DFT results

formula & space group & case & method & remark & electron affinity [eV] \\
\hline
Ga2TeS & P-3m1, no. 164 & 2D sheet, 1L & r2SCAN+D3(BJ) & doubtful & 3.7 \\